Calculated properties

Within PBEsol+D3(BJ), SrSnSeO6 (P312) is found to have a calculated band gap of 1.83 eV.

CsRbNa4Cu2S4 (Cmmm) was studied in evGW0@r2SCAN, where its calculated band gap equals 3.93 eV.